DFT results

Compound & Symmetry & Case & Functional & Result \\
\hline
Nb3Mo3CoAl & R3 & Au substituting for Co, 1 in 4 & SOGGA & electronic DOS in a window of about ±0.4 eV centered on the Fermi energy 1.067 states/eV per atom; spin polarization near the Fermi level 0.16 %; total spin moment ms of the cell 5.634 Bohr magnetons; largest atomic spin magnetic moment 1.088 Bohr magnetons \\
Fe7Co & R-3m & - & r2SCAN & electronic DOS in a window of about ±0.4 eV centered on the Fermi energy 0.616 states/eV per atom; spin polarization near the Fermi level -54.58 %; largest atomic spin magnetic moment 2.870 Bohr magnetons \\